Simulation summary

When FeV2SbO8 in Immm, no. 71 is calculated with r²SCAN+U, the formation energy is -2.1 eV per atom.

When Gd2CuBi2 in P63mc, no. 186 is calculated with r2SCAN, the formation energy is -0.7 eV per atom.

We ran r²SCAN+rVV10 on MnPtRh2Se6 in R-3, no. 148 and found that its formation energy is -0.5 eV per atom.

We ran PBE on ErNi2B2 in C2/c and found that its formation energy is -0.4 eV per atom.

We ran r²SCAN+rVV10 on PrMgPb7 in F-43m and found that its formation energy is -0.1 eV per atom.

We ran HSEsol on Mg4CdS5 in C2/m, no. 12 and found that its formation energy is -1.4 eV per atom.

We ran HSEsol on rubidium tin triiodide in Pm-3m, no. 221 and found that its formation energy is -0.9 eV per atom.

When Ag3F8 in P-1, no. 2 is calculated with r2SCAN, the formation energy is -1.2 eV per atom.